First-principles data

Compound, Symmetry, Method, Result
InRu2Y3, P4/mmm, DFT-PBEsol, stiffness matrix element C33 120.5 GPa; stiffness matrix element C44 40.84 GPa; Poisson's ratio (Voigt–Reuss–Hill average) 0.311; longitudinal sound speed in the polycrystalline material 4.444 km/s; isotropic aggregate V_S 2.325 km/s; Debye temperature from elastic constants 279.8 K
Au4Pd2Ca, I4/mmm, DFT-PBEsol, stiffness matrix element C33 225.0 GPa; stiffness matrix element C44 32.89 GPa; Poisson's ratio (Voigt–Reuss–Hill average) 0.365; longitudinal sound speed in the polycrystalline material 3.729 km/s; isotropic aggregate V_S 1.720 km/s; Debye temperature from elastic constants 220.1 K
In2CuNi2, P3m1, DFT-PBEsol, stiffness matrix element C33 241.3 GPa; stiffness matrix element C44 27.44 GPa; Poisson's ratio (Voigt–Reuss–Hill average) 0.357; longitudinal sound speed in the polycrystalline material 4.466 km/s; isotropic aggregate V_S 2.103 km/s; Debye temperature from elastic constants 282.1 K
Ga3Co4Cr, P4/mmm, DFT-PBEsol, stiffness matrix element C33 236.9 GPa; stiffness matrix element C44 131.6 GPa; maximum atom-resolved spin moment 1.450 Bohr magnetons; Poisson's ratio (Voigt–Reuss–Hill average) 0.338
Co3Mo4, P6/mmm, HSE03, stiffness matrix element C33 616.2 GPa; stiffness matrix element C44 126.9 GPa; Poisson's ratio (Voigt–Reuss–Hill average) 0.344
ScCoBN, P4/nmm, DFT-PBEsol, stiffness matrix element C33 454.5 GPa; stiffness matrix element C44 125.2 GPa; Poisson's ratio (Voigt–Reuss–Hill average) 0.272; longitudinal sound speed in the polycrystalline material 8.470 km/s; isotropic aggregate V_S 4.744 km/s; Debye temperature from elastic constants 735.0 K
Cu4RuY5, P4/mmm, DFT-PBEsol, stiffness matrix element C33 136.1 GPa; stiffness matrix element C44 39.99 GPa; Poisson's ratio (Voigt–Reuss–Hill average) 0.294; longitudinal sound speed in the polycrystalline material 4.560 km/s; isotropic aggregate V_S 2.463 km/s; Debye temperature from elastic constants 302.2 K
SnAu2Ba, P6_3/mmc, DFT-HSE06, stiffness matrix element C33 66.25 GPa; stiffness matrix element C44 16.69 GPa; Poisson's ratio (Voigt–Reuss–Hill average) 0.311